Simulation summary

Formula; System; Theory; Remark; Result
rearranged form of amorphous Si3N4 with F and NH; one impact of a neutral 25 eV Ne atom, incident along the normal, on a line that passes 1.77 Å from H 0.7 Å above the top and 1.30 Å from N at the top, slab at 0 K; r2SCAN molecular dynamics; "one trajectory, not a mean; a learned potential made the glass"; "final Ek(remaining atoms) at t = 201 fs 8.54 eV; ΔPE at the last time step (201 fs) 6.73 eV; energy transferred to the surrounding solid, modelled by damping, over the full 201 fs trajectory 4.19 eV"
free monolayer of h-BN; one impact of a neutral 50 eV Ar atom, incident at 75° from the normal, on a line that passes 1.75 Å from N at the top and 1.78 Å from B at the top, slab at 0 K; r2SCAN molecular dynamics; one trajectory, not a mean; "final Ek(remaining atoms) at t = 174 fs 2.04 eV; ΔPE at the last time step (174 fs) 2.17 eV; energy transferred to the surrounding solid, modelled by damping, over the full 174 fs trajectory 0.25 eV"
Mo(110), with half a layer of O in threefold hollows (2×1); one impact of a neutral 25 eV Kr atom, incident along the normal, aimed at a point 0.1 Å from the highest Mo atom, on a line that passes 1.77 Å from O 1.1 Å above the top and 1.78 Å from O 1.1 Å above the top, slab at 0 K; r2SCAN molecular dynamics; one trajectory, not a mean; "final Ek(remaining atoms) at t = 393 fs 5.51 eV; ΔPE at the last time step (393 fs) 9.69 eV; energy transferred to the surrounding solid, modelled by damping, over the full 393 fs trajectory 6.61 eV"
monolayer WS2; one impact of a neutral 5 eV Cl atom, normal incidence, impact line 0.49 Å from a top S atom and 1.42 Å from a W atom 1.6 Å below the top, slab at 0 K; r2SCAN molecular dynamics; one trajectory, not a mean; "final Ek(remaining atoms) at t = 420 fs 2.18 eV; ΔPE at the last time step (420 fs) 1.26 eV; energy transferred to the surrounding solid, modelled by damping, over the full 420 fs trajectory 0.29 eV"